Cl_Ni substitution at the CSL Σ5 (310)[001] symmetric tilt boundary in CaF2-structured NiSi$_{2}$, 1 solute atom per 0.92 nm² / RPBE (remark: not checked against measurements; the solute relaxes over 1 Å off that site) / segregation energy from a substitutional site in bulk NiSi2 (negative if bound) (most stable site): -2.79 eV